formula; symmetry; system; theory; remark; result
additional B atom in a-W2N; -; in one cell, at the most stable site, with nearby atoms W 2.23, W 2.23, W 2.24, W 2.25, W 2.29, W 2.36, W 2.53 Å away; r2SCAN meta-GGA; a learned potential made the glass; "B vib. freq. (lowest of 3, fixed host) 501 cm^-1; middle of the three B normal-mode frequencies in a rigid host 626 cm^-1; vibrational frequency ν_max of B (highest of 3 modes, fixed host) 657 cm^-1"
NH2 adsorbed on Ru(0001) precovered with 11.8 F per nm²; -; 1.02 nm² cell; RPBE//rev-vdW-DF2; the same calculation in rev-vdW-DF2 missed its lab check on clean surfaces; "formation energy with NH3(g) and H2(g) as reference states 0.42 eV; shift in adsorption energy vs. the clean surface (positive if weaker) 0.60 eV"
In on Hf's site near the interface of amorphous HfO2 on amorphous In3GaZn2O8; -; 1.2 Å into the amorphous HfO2 from interface 1, at a site bonded to 6 O; HISS; "one site in one model; the glass itself may hold the carrier; the same calculation in HSE06 missed its lab check"; ε(0/-1) − E_VBM, a-In3GaZn2O8 0.25 eV
bulk Al2O3; R-3c; etch reaction 1/2 Al2O3(s) + 3 HCl(g) + THF(g) → AlCl3(THF)(g) + 1.5 H2O(g); r²SCAN+rVV10; -; total reaction energy per atom removed -0.13 eV
Y3Al5O12 garnet; -; cadmium atom occupying an aluminum lattice site, substitutional 16a site bonded to 6 O, mean bond length at the site 1.92 Å, chemical-potential limit that minimises the formation energy, μ_Cd − μ_Cd(elemental) = -1.42 eV, μ_Al − μ_Al(elemental) = -6.85 eV; r²SCAN with HSE06 band edges + a polaron self-interaction correction; "not converged with the cell's size; not checked against measurements"; formation energy at the VBM for charge state 0 2.41 eV
gas-phase abstraction from HfF4 by SiCl3 to form HfF3 and SiCl3F; -; -; ωB97M-V//ωB97X-D3(BJ); "this method missed its lab check on transition metals' reaction enthalpies; strong spin-orbit coupling is left out"; "Δ_rH(298 K) 12.0 kJ/mol; Gibbs free energy of reaction at 100 °C and 1 bar 11.1 kJ/mol; Gibbs free energy of reaction at 200 °C and 1 bar 11.3 kJ/mol; Gibbs free energy of reaction at 300 °C and 1 bar 11.6 kJ/mol; Gibbs free energy of reaction at 400 °C and 1 bar 12.0 kJ/mol"
BP; F-43m; Tl solute atom at an B lattice site, coherent TB on (111),, rotational twin, 0 charge state, energy at its bulk site set to zero; HSE06 on r²SCAN geometries (VASP); not checked against measurements; "site energy E_site in hexagonal (ABA) stacking at a distance of 1.0 Å from the central plane of the fault in the anion-face direction -0.224 eV; site energy at 1.6 Å from the fault center toward the cation face (cubic stacking) -0.133 eV"
the aqueous oxidation of the Si-H bond of Si(SiH3)F2-H (a cluster model of silicon) by H2O2 with HCl; -; 3 further explicit waters, etchant at 1 mol/L, its parts already together, multistep oxidation; DLPNO-CCSD(T)/CBS//B3LYP-D4 plus ωB97M-V/SMD solvation; this method missed its lab check; "activation free energy at 25 °C (largest rise from the reactants or any earlier minimum) 100.8 kJ/mol; per-bond log10 TST rate (rate in s⁻¹) for 1 M preassociated etchant at T = 25 °C -4.9"
free-standing (110) slab of zinc blende (F-43m) ZnO, 10 cation layers thick; -; indexed with a = 4.5 Å, b = 4.5 Å, c = 4.5 Å, (2×2) slab, each surface with 6 adsorbed H2O per 58 Å²; LDA on r²SCAN+rVV10 geometries; "not checked against measurements; sensitive to the arrangement of H"; unsigned vacuum potential jump ΔV_vac between opposite faces 0.01 eV
non-crystalline In-Zn oxide of metal composition In:Zn = 2:1; -; "In atom (with a share of the trapped electrons; neighbours O at 2.05, 2.12 and 2.35 Å; nearest metal In at 2.77 Å; 2.67 Å from the defect) at interstitial H (charge -1; as a hydroxyl; nearest metals Zn at 2.4 Å, Zn at 2.5 Å, In at 2.7 Å, In at 2.8 Å and In at 3.0 Å)"; HSE06 ΔSCF on r²SCAN geometries; "not checked against measurements; a learned potential made the glass; metals trap two of the electrons, and in HSE06 such forms are almost never as stable as charge +1; includes a lasting rearrangement of the glass; without the cell's charged background, about 0.2 eV higher per unit of positive charge"; ΔBE(In 3d) relative to the In mean in the defect-free film 0.02 eV
alpha-GaN; -; pair made of a lithium atom occupying a gallium lattice site and an interstitial hydrogen atom, charge -1, atom: Li with 1 H at 1.81 Å, 3 N at 1.92 Å and 3 Ga at 2.66 Å, part of the defect; HSE06 ΔSCF on r²SCAN geometries; such values missed their lab check, which had only other elements; Li 1s BE shift referenced to the lithium-on-gallium defect with charge -2 1.00 eV
BH2Cl* dissociation to BH2* + Cl* at the (100) surface of rhodium; -; -; optB88-vdW//rev-vdW-DF2; the same calculation in rev-vdW-DF2 missed its lab check; "activation energy from the adsorbed reactant 0.02 eV; transition-state energy referenced to the vapor-phase reactant -2.05 eV"
adsorbed bismuth cluster of 6 atoms on single-layer MoSe2; -; unreacted adsorbed state; r²SCAN+rVV10; "this method missed its lab check; the flat form isn't level"; flat-lying to heaped or upright conversion energy -2.07 eV
non-crystalline Ga-Zn oxide of metal composition Ga:Zn = 1:2; -; Zn atom (bonded to 4 O at 1.97 to 2.06 Å), pristine structure from quench run 3; LAK on r²SCAN geometries; "such values missed their lab check; a learned potential made the glass"; QCC C_Q for Zn-67 17.5 MHz
Ni3Si; Pm-3m; interstitial iodine atom, another low site, I takes a site of Si and pushes that atom out, I next to 12 Ni, host Si/Ni displaced off the lattice sites, 0.02 Å from the nearest ideal Si site; r2SCAN meta-GGA; -; "q_Bader(I) 0.01 e; iodine atomic volume V from Bader partitioning 16.8 Å^3"
InAs(111) slab; F-43m; As atom 0.85 Å below the topmost atom on the In-terminated face of a relaxed 21.2 Å thick (1×1) slab, opposite face As-terminated, cleaved between planes 2.65 Å apart; r2SCAN meta-GGA; may depend on the slab's thickness; "outward relaxation relative to the bulk-terminated position 0.05 angstrom; lateral displacement relative to the bulk-terminated position 0.00 angstrom; q_Bader -0.80 e; shortest arsenic-indium distance 2.635 angstrom; atomic magnetic moment 0.08 μB"